First-principles data

When Ga incorporated on the Sn sublattice (Ga_Sn) in calcium tin fluoride CaSnF6 (Fm-3m, no. 225) (1/4 substitution) is calculated with vdW-DF (remark: doubtful: it includes the strain energy of another functional's geometry), the substitutional energy is 2.29 eV.